DFT results

## InP (No. 216), substitutional Cd on the In site at the In-core 30° Shockley partial, Burgers vector 1/6⟨112⟩, line along ⟨110⟩, glide plane (111), core structure: glide set, with its core atoms paired along the line, one defect per 16.7 Å of line
r2SCAN results
distance from Cd to its nearest atom (in the bulk, charge -1): 2.56 Å
Löwdin charge of Cd (in the bulk, charge -1): 1.30 e